First-principles data

GGA-PBEsol predicts that ordered Sn0.75Ge0.25Se in P2/c, no. 13 has a lattice constant a of 7.174 Å, a lattice constant b of 8.275 Å, a lattice constant c of 7.164 Å, a density of 6.168 g/cm³, a mean distance to the nearest neighbour of 2.875 Å and a β of the conventional cell of 109.5 °.